## Al₂CoNi₃ (space group P4mm, tetragonal), Ga dopant on an Al site (next to 4 Co and 4 Ni), 1 in 8
PBEsol results
remark: doubtful
net spin moment of the cell: 2.791 μB

## (110)-oriented Cu₄NiRh surface (space group P4/mmm, tetragonal), 3.6 Å film
r2SCAN results
spin polarisation near the Fermi level: -36.42 %
largest spin moment on one atom: 1.111 μB

## Pd2NiTe6 (space group P-31m), neutral Pd vacancy, 27-atom cell, from the pure elements
rev-vdW-DF2 results
remark: doubtful: it includes the strain energy of another functional's geometry
formation energy: 1.42 eV

## BiSc₄Se₃ (space group Fmmm, orthorhombic)
HSE12 results
calculated band gap: 0.00 eV

## SSb₂Te₂ (space group R-3m, rhombohedral), Cd dopant on a Sb site, 1 in 14
MACE-MPA-0+D3(BJ) (machine-learned potential) results
substitution energy: -0.32 eV

## HfZn₃Zr₁₂ (space group P4/mmm, tetragonal)
MGGAC results
density of states within about 0.4 eV of the Fermi level: 0.951 states/eV per atom

## BaPtSn₃ (space group I4mm, tetragonal), neutral antisite Pt on the Sn sublattice (9-fold site), 25-atom cell, from the pure elements
TM results
remark: doubtful: it includes the strain energy of another functional's geometry
formation energy: 0.44 eV

## C₂InSZr₄ (space group P-6m2, hexagonal)
SevenNet-0 (machine-learned potential) results
formation energy: -1.03 eV per atom

## NbO₅Ta (space group P4/nmm, tetragonal)
r2SCAN results
volume: 14.1 Å³ per atom

## Au₂Mg₄Zn (space group R-3m, rhombohedral), neutral Mg vacancy defect (13-fold site), 28-atom cell
HSE06 results
density of states within about 0.4 eV of the Fermi level: 0.298 states/eV per atom

## (11-20)-oriented Ni₂PdPt surface (space group R-3m, rhombohedral), 8.0 Å film
GAM results
density of states within about 0.2 eV of the Fermi level: 1.669 states/eV per atom
spin polarisation near the Fermi level: -78.47 %
largest spin moment on one atom: 0.919 μB

## LaPt₂SiZn (space group P4/nmm, tetragonal), neutral antisite Pt on the Si sublattice, 30-atom cell, from the pure elements
HSE06 results
remark: doubtful: it includes the strain energy of another functional's geometry
formation energy: 0.73 eV